Task: estimate the hybrid DFT (HSE06) result for the (001) surface of monoclinic HfO2 (space group P21/c) (5.3 Å film) (remark: doubtful: a label or description may not fit the structure that was computed).
Answer: ionization energy 8.19 eV

Q: What does PBEsol+D3(BJ) give for the (11-20) surface of Ga2NP (space group P3m1) (film thickness 7.0 Å)?
A: The ionization energy is 5.35 eV.

Task: estimate the DFT (PBEsol) result for the (100) surface of HgCd2Mg2TeSe4 (space group C2) (film thickness 19.4 Å) (remark: doubtful: the cells may differ in a second way, such as a distortion that only some of them made, so their differences needn't come from the stated change).
Answer: ionization energy 5.58 eV

Q: What does DFT (PBEsol) give for an ultrathin sheet of WSSe (remark: doubtful)?
A: The ionization energy is 5.11 eV.

Q: What does DFT (PBEsol) give for the (110) surface of zinc-blende MgSe (space group F-43m) (film thickness 10.5 Å)?
A: The ionization energy is 6.21 eV.

Task: estimate the DFT (PBEsol) result for the (100) surface of HgMg2SeTe2 (space group Imm2) (6.7 Å film).
Answer: ionization energy 5.41 eV

Q: What does DFT (PBE) give for the (11-20) surface of PbSb2O6 (space group P-31m) (5.4 Å film)?
A: The ionization energy is 6.91 eV.

Task: estimate the DFT-LDA result for the (100) surface of ordered PbS0.5Se0.5 (space group P4/nmm) (film thickness 8.6 Å).
Answer: ionization energy 4.69 eV

Q: What does HSE06@PBE give for the (001) surface of bridgmanite (MgSiO3) (space group Pnma) (film thickness 4.8 Å)?
A: The ionization energy is 7.36 eV.

Task: estimate the DFT (PBE) result for the (001) surface of θ-Al2O3 (film thickness 22.0 Å).
Answer: ionization energy 6.56 eV

Task: estimate the DFT (PBE) result for the (010) surface of Cd3SSeTe (space group Imm2) (film thickness 8.8 Å).
Answer: ionization energy 5.42 eV

In the lab, In2O3 (Ia-3) shows an ionisation energy of 8.15 eV.
Q: What does r2SCAN+rVV10 give for the (0001) surface of rhombohedral In2O3 (film thickness 4.9 Å)?
A: The ionization energy is 5.71 eV.

Q: What does r2SCAN+D3(BJ) give for an ultrathin sheet of ordered In0.5Ga0.5S (space group P-3m1) (3L) (remark: doubtful)?
A: The ionization energy is 5.97 eV.

Task: estimate the DFT (PBEsol) result for the (001) surface of scheelite SrWO4 (space group I41/a) (5.9 Å film).
Answer: ionization energy 7.08 eV

Task: estimate the DFT (PBE) result for the (101) surface of tetragonal HgCu2I4 (film thickness 16.7 Å).
Answer: ionization energy 5.26 eV

Q: What does AM05 give for the (100) surface of In5N4As (space group Imm2) (film thickness 5.5 Å)?
A: The ionization energy is 4.75 eV.

Q: What does hybrid DFT (HSE06) give for an ultrathin sheet of H2CdO2?
A: The ionization energy is 5.36 eV.

Task: estimate the DFT (r2SCAN) result for the (10-10) surface of wurtzite CdO (space group P63mc) (film thickness 15.7 Å).
Answer: ionization energy 5.67 eV

Q: What does hybrid DFT (HSE06) give for the (11-20) surface of ordered Cd0.5Zn0.5O (space group R3m) (film thickness 6.9 Å)?
A: The ionization energy is 6.73 eV.

Q: What does DFT-LDA give for an ultrathin sheet of GeBiSbTe4 (space group R3m) (1 monolayer) (remark: doubtful)?
A: The ionization energy is 4.73 eV.

Experimentally, SnS (Pnma) has an ionisation energy of 4.71 eV (single crystal, 300 K, XPS).
Task: estimate the DFT (PBE) result for the (010) surface of SnS (space group Pnma) (film thickness 8.0 Å).
Answer: ionization energy 5.14 eV

Q: What does DFT (PBE) give for the (010) surface of ordered Mg0.8Cd0.2O (space group Immm) (film thickness 6.6 Å)?
A: The ionization energy is 5.00 eV.

Q: What does DFT (PBE) give for the (100) surface of alpha-CdSO4 (space group Pmn21) (film thickness 6.6 Å)?
A: The ionization energy is 7.63 eV.

Q: What does PBE+D3 give for an ultrathin sheet of rhombohedral Bi2Se3 (space group R-3m) (1 monolayer)?
A: The ionization energy is 5.94 eV.